Calculated properties

slab model of the orthorhombic Pca21 HfO2 (101) surface (free-standing, 8 cation layers), polar c axis, OH⁻ groups added to the positive face and H⁺ ions to the negative face, 1 of each per 36 Å² surface cell / r²SCAN+rVV10 (remark: not checked against measurements; the bare film is only metastable) / formation energy per pair of surface charges from the clean film and H2O (negative when energetically favoured) -3.717 eV
slab model of the orthorhombic Pca21 ZrO2 (100) surface (free-standing, 6 cation layers), top and bottom surfaces each with 1 adsorbed NH3 per 26 Å² cell, polar direction c / r²SCAN+rVV10 (remark: not checked against measurements; the bare film is only metastable) / [E(slab + n NH3) − E(bare slab) − n E(NH3)]/n -1.267 eV